Computed values

Within DFT (r2SCAN), tetragonal ordered Ba0.5Sr0.5La2MgO5 in I422 is found to have a calculated electronic band gap of 4.03 eV.
Rh2CdAu3Zn6 in I4mm was studied in PET-OMat-S (machine-learned potential), where its V/N equals 15.7 Å³ per atom.
Ca2CuO3 in Immm (+1.5% uniaxial strain along [001], other dimensions held) was studied in hybrid DFT (HSE06), where its electronic density of states near the Fermi level (within about 0.2 eV) equals 0.089 states/eV per atom, its elastic strain energy equals 2.211 meV per atom and its uniaxial stress (tension positive) equals 3.685 GPa.
Within DFT (PBEsol), tetragonal As7Ga6In in I-4m2 is found to have a lowest zone-center optical phonon frequency (negative if imaginary) of 41.51 cm⁻¹, a Tr(κL)/3 at 300 K of 18.64 W/m-K, a phonon thermal conductivity perpendicular to the c-axis at 300 K of 21.86 W/m-K and a κl,avg (300 K, no isotope scattering) of 18.84 W/m-K.